First-principles data

matlockite (PbFCl) in P4/nmm by AM05 (remark: doubtful) -> hole mass (harmonic mean over directions) 1.565 m_e
Cd$_{4}$MgS$_{6}$Zn in P3m1, No. 156, -2.4% biaxial strain in the (10-10) plane by GLLB-SC -> hole mass (harmonic mean over directions) 0.591 m_e
NbO$_{8}$TaY$_{2}$ in C2, No. 5, -1.5% uniaxial strain along [001] by PBEsol -> hole mass (harmonic mean over directions) 1.914 m_e, energy relative to the unstrained cell 2.158 meV/atom, uniaxial stress, positive in tension -3.817 GPa
ordered CdS$_{0.5}$Se$_{0.5}$ in I2$_{1}$2$_{1}$2$_{1}$, No. 24, +1% biaxial strain in the (001) plane by PBEsol -> hole mass (harmonic mean over directions) 0.198 m_e, energy relative to the unstrained cell 0.621 meV/atom, mean in-plane stress, positive in tension 0.437 GPa
ordered SnS$_{0.5}$Se$_{1.5}$, 2D form by PBE -> hole mass (harmonic mean over directions) 0.418 m_e
AgAlO$_{2}$ in R3m, No. 160, at 3 GPa by r2SCAN -> hole mass (harmonic mean over directions) 1.361 m_e
ScNbO4 in P-4m2 by PBEsol -> hole mass (harmonic mean over directions) 1.336 m_e
BaSrPb2O6 in Imm2, +1.5% shear strain between [100] and [010] by WC -> hole mass (harmonic mean over directions) 2.147 m_e, energy relative to the unstrained cell 0.287 meV/atom, shear stress 0.393 GPa